Computed values

- Mg/Ta-codoped ZrO₂ in the antipolar Pbca phase, 3.12 cation% Mg and 6.25 cation% Ta, no applied stress, one SQS realization with cell contents Zr₂₉Ta₂MgO₆₄: HSE06 on r²SCAN+rVV10 geometries (remark: not checked against measurements) energy relative to the polar o-phase (Pca2_1) -6.5 meV per formula unit
- non-polar orthorhombic (Pbcn) HfO2 with Y on 6.25% of the cation sites and V on 6.25% of the cation sites, stress-free, one quasi-random Hf28Y2V2O64 cell: r²SCAN+rVV10 (remark: not checked against measurements) energy relative to the polar o-phase (Pca2_1) 35.9 meV per formula unit
- antipolar orthorhombic (Pbca) Hf0.5Zr0.5O2 with Eu on 12.5% of the cation sites and compensating vacancies on 3.12% of the O sites, stress-free, one quasi-random Hf14Zr14Eu4O62 cell: r2SCAN (remark: not checked against measurements) energy relative to the polar o-phase (Pca2_1) 0.4 meV per formula unit
- non-polar orthorhombic (Pbcn) HfO2 with N on 3.12% of the anion sites and F on 3.12% of the anion sites, Hf₃₂O₆₀N₂F₂ supercell, zero stress: r²SCAN+rVV10 (remark: not checked against measurements) energy relative to the polar o-phase (Pca2_1) 87.3 meV per formula unit
- P42/nmc tetragonal Hf₀.₇₅Zr₀.₂₅O₂ containing 3.12% silicon on the metal sites, no applied stress, one SQS realization with cell contents Hf₂₃Zr₈SiO₆₄: r2SCAN (remark: the same calculation in r2SCAN+rVV10 missed its lab check; the tetragonal cell is distorted, and is tetragonal only on average) energy relative to the polar o-phase (Pca2_1) 10.3 meV per formula unit
- P42/nmc-phase Hf₀.₅Zr₀.₅O₂ whose cation sites are 12.5% Gd and whose anion sites are 6.25% F, no applied stress, one SQS realization with cell contents Hf₁₄Zr₁₄Gd₄O₆₀F₄: PBEsol (remark: the same calculation in r2SCAN+rVV10 missed its lab check) energy relative to the polar o-phase (Pca2_1) 27.1 meV per formula unit
- Hf₀.₅Zr₀.₅O₂, antipolar o-phase (Pbca), Si on 6.25% of cation sites, 1.56% of O sites vacant and uncompensated, no applied stress, one SQS realization with cell contents Hf₁₅Zr₁₅Si₂O₆₃: HSE06 on r²SCAN+rVV10 geometries (remark: not checked against measurements) energy relative to the polar o-phase (Pca2_1) 35.7 meV per formula unit
- Hf₀.₅Zr₀.₅O₂ in the orthorhombic Pbcn structure with 9.38% Sc and 9.38% V substitution on the cation sublattice, no applied stress, one SQS realization with cell contents Hf₁₃Zr₁₃Sc₃V₃O₆₄: r²SCAN+rVV10 (remark: not checked against measurements) energy relative to the polar o-phase (Pca2_1) 40.9 meV per formula unit
- Ca/Ta-codoped HfO₂ in the antipolar Pbca phase, 6.25 cation% Ca and 12.5 cation% Ta, no applied stress, one SQS realization with cell contents Hf₂₆Ta₄Ca₂O₆₄: HSE06 on r²SCAN+rVV10 geometries (remark: not checked against measurements) energy relative to the polar o-phase (Pca2_1) -9.2 meV per formula unit
- yttrium- and hydrogen-doped Hf₀.₅Zr₀.₅O₂ in the nonpolar Pbcn o-phase (3.12% of cation sites and 1.56% of anion sites, respectively), no applied stress, one SQS realization with cell contents Zr₁₆Hf₁₅YO₆₃H: r²SCAN+rVV10 (remark: not checked against measurements) energy relative to the polar o-phase (Pca2_1) 95.9 meV per formula unit
- monoclinic (P21/c) Hf0.25Zr0.75O2 with Gd on 6.25% of the cation sites and compensating vacancies on 1.56% of the O sites, stress-free, one quasi-random Zr23Hf7Gd2O63 cell: r²SCAN+rVV10 (remark: not checked against measurements) energy relative to the polar o-phase (Pca2_1) -24.4 meV per formula unit
- antipolar orthorhombic (Pbca) ZrO₂ with Mg on 3.12% of cation sites, compensating vacancies on 1.56% and uncompensated vacancies on 1.56% of O sites, no applied stress, one SQS realization with cell contents Zr₃₁MgO₆₂: r²SCAN+rVV10 (remark: not checked against measurements) energy relative to the polar o-phase (Pca2_1) -9.6 meV per formula unit
- tetragonal (P42/nmc) Hf₀.₅Zr₀.₅O₂ co-doped with 6.25 at.% Y and 6.25 at.% P (cation basis), no applied stress, one SQS realization with cell contents Hf₁₄Zr₁₄Y₂P₂O₆₄: LDA (remark: the same calculation in r2SCAN+rVV10 missed its lab check; the tetragonal cell is distorted, and is tetragonal only on average) energy relative to the polar o-phase (Pca2_1) -105.5 meV per formula unit